Simulation summary

compound	symmetry	case	theory	remark	result	expt.
BiSbTe₃	Pmn2₁, no. 31	freestanding sheet, 1L	HISS	-	theoretical smallest valence-to-conduction band gap at the same k-point 1.517 eV; hole effective mass (harmonic mean over directions) 0.772 m0	-
W₂Se₃Te	P2/m, no. 10	freestanding sheet, 1L	HSE06+D3(BJ)	-	theoretical smallest valence-to-conduction band gap at the same k-point 1.882 eV; hole effective mass (harmonic mean over directions) 0.406 m0	-
RuAgO₄	P-1, no. 2	(010) surface, 4.8 Å thick film	HSE12s	doubtful	theoretical smallest valence-to-conduction band gap at the same k-point 0.304 eV	-
RbCl2F	P4/mmm	(110) surface, 8.4 Å film	HSE06	-	theoretical smallest valence-to-conduction band gap at the same k-point 4.286 eV	-
ScWN3	P21/m	(001) surface, 7.5 Å film	LDA	-	theoretical smallest valence-to-conduction band gap at the same k-point 2.178 eV	-
cubic Ca₂Sn	-	(110) surface, 10.6 Å thick film	HSE06	-	theoretical smallest valence-to-conduction band gap at the same k-point 1.037 eV	bulk Ca2Sn (PbCl2 type, Pnma): band gap 0.9 eV
Mg2Zn3S4Se	Imm2	-	HSE06	-	theoretical smallest valence-to-conduction band gap at the same k-point 3.329 eV	-
KBr₂	C2/m, no. 12	(010) surface, 9.8 Å thick film	HSEsol	-	theoretical smallest valence-to-conduction band gap at the same k-point 3.287 eV	-
Sn₂Ge₃Se₂Te₃	R3m, no. 160	(11-20) surface, 4.2 Å thick film	HISS	-	theoretical smallest valence-to-conduction band gap at the same k-point 1.552 eV	-
SnGe₂	Cmcm, no. 63	(110) surface, 8.2-Å-thick slab passivated with hydrogen	MS0	-	theoretical smallest valence-to-conduction band gap at the same k-point 1.243 eV	-
LiCl	-	(110)-oriented slab, thickness of about 12 Å, with substitution of the outermost Li by Cu	LDA	-	theoretical smallest valence-to-conduction band gap at the same k-point 2.559 eV	-
Ag₂PbBr₄	C2/m, no. 12	(010) surface, 11.2 Å thick film	HISS	-	theoretical smallest valence-to-conduction band gap at the same k-point 3.217 eV	-
WMo2Se3Te3	Cm	sheet, 1 layer	r²SCAN+D3(BJ)	-	theoretical smallest valence-to-conduction band gap at the same k-point 1.375 eV	-
KNOF₂	Pnma, no. 62	(100) surface, 13.8 Å thick film	HSE06	-	theoretical smallest valence-to-conduction band gap at the same k-point 4.862 eV	-
HgZnS₂	Pna2₁, no. 33	(010) surface, 7.9 Å thick film	HSE06	-	theoretical smallest valence-to-conduction band gap at the same k-point 2.608 eV	-
Sr₂MgSb₂	Cmc2₁, no. 36	-	HSEsol	-	theoretical smallest valence-to-conduction band gap at the same k-point 1.619 eV	-
BaPdO₃	C2/m, no. 12	(110) surface, 9.7 Å thick film	r²SCAN+SOC	-	theoretical smallest valence-to-conduction band gap at the same k-point 1.981 eV	-
Ag2SO3	P21/c	-	HSE12	-	theoretical smallest valence-to-conduction band gap at the same k-point 4.259 eV	optical gap 3.31 eV (powder, UV-vis diffuse reflectance)
Re₂SSe₃	P-1, no. 2	freestanding sheet, 1L	HSE06+D3	-	theoretical smallest valence-to-conduction band gap at the same k-point 2.019 eV	-
BaCaCdPAs	Cmc2₁, no. 36	(100) surface, 8.7 Å thick film	HSE06	-	theoretical smallest valence-to-conduction band gap at the same k-point 1.353 eV	-
YLuS₃	Cmcm, no. 63	(110) surface, 3.6 Å thick film	PBEsol	-	theoretical smallest valence-to-conduction band gap at the same k-point 0.951 eV	-
ZnO	Pbca	-	vdW-DF2	-	theoretical smallest valence-to-conduction band gap at the same k-point 0.875 eV	ZnO (adamantine, P63mc): band gap 3.3 eV (300 K)
chalcopyrite-ordered Ga₂AsSb	-	(110) surface, 4.2 Å thick film	evGW0@r²SCAN	-	theoretical smallest valence-to-conduction band gap at the same k-point 3.071 eV	bulk GaAs0.5Sb0.5 (alloy, F-43m): band gap 0.81 eV
RhSbSe₄	C2/m, no. 12	-	HSE06+D3	-	theoretical smallest valence-to-conduction band gap at the same k-point 1.179 eV	-
AlSiCN	P3m1, no. 156	(11-20) surface, 9.3 Å thick film	HSEsol	-	theoretical smallest valence-to-conduction band gap at the same k-point 3.374 eV	-
Sr5N2S2	C2/m	(110) surface, 13.4 Å film	PBEsol	-	theoretical smallest valence-to-conduction band gap at the same k-point 0.805 eV	-
In₂Ga₃N₃As₂	Cm, no. 8	(010) surface, 3.6 Å thick film	HISS	-	theoretical smallest valence-to-conduction band gap at the same k-point 3.081 eV	-
Li2PbGeSe4	I-42m	(100) surface, 6.8 Å film	WC	-	theoretical smallest valence-to-conduction band gap at the same k-point 1.752 eV	-
hexagonal K3Bi	P63/mmc	(0001) surface, 5.4 Å film	HSE06	-	theoretical smallest valence-to-conduction band gap at the same k-point 0.711 eV	-
Na2ZrTeO6	R-3	(11-20) surface, 5.5 Å film	sX-LDA	-	theoretical smallest valence-to-conduction band gap at the same k-point 4.050 eV	-
SrAg₂GeS₄	I222, no. 23	(001) surface, 3.8 Å thick film	HSE06	-	theoretical smallest valence-to-conduction band gap at the same k-point 2.943 eV	-
YClBr₂	C2/m, no. 12	freestanding sheet, 3-layer-thick film	HSE06+D3(BJ)	-	theoretical smallest valence-to-conduction band gap at the same k-point 5.205 eV	-